LiAlP$_{2}$S$_{6}$ in C2/c, No. 15
functional: r2SCAN+rVV10
average Li vibrational frequency ω$_{av}$: 254 cm⁻¹
average Al vibrational frequency ω$_{av}$: 270 cm⁻¹
average P vibrational frequency ω$_{av}$: 418 cm⁻¹
average S vibrational frequency ω$_{av}$: 254 cm⁻¹

NdBi$_{2}$O$_{4}$I in P4/mmm, No. 123
functional: DFT-r2SCAN
average Nd vibrational frequency ω$_{av}$: 138 cm⁻¹
average Bi vibrational frequency ω$_{av}$: 107 cm⁻¹
average O vibrational frequency ω$_{av}$: 370 cm⁻¹
average I vibrational frequency ω$_{av}$: 69 cm⁻¹

ZrPtSi in Pnma, No. 62
functional: DFT-r2SCAN
DOS-weighted average phonon frequency ω$_{av}$: 209 cm⁻¹
Debye temperature from the mean phonon frequency: 400 K
maximum phonon gap: 107 cm⁻¹
zero-point energy: 38.8 meV per atom
specific heat capacity at constant volume c$_{V}$ (T = 298 K): 0.215 J/(g K)

ordered Sr$_{0.5}$Ca$_{0.5}$AlSiN$_{3}$ in P1, No. 1
functional: DFT-r2SCAN
average Sr vibrational frequency ω$_{av}$: 148 cm⁻¹
average Ca vibrational frequency ω$_{av}$: 196 cm⁻¹
average Al vibrational frequency ω$_{av}$: 445 cm⁻¹
average Si vibrational frequency ω$_{av}$: 526 cm⁻¹
average N vibrational frequency ω$_{av}$: 584 cm⁻¹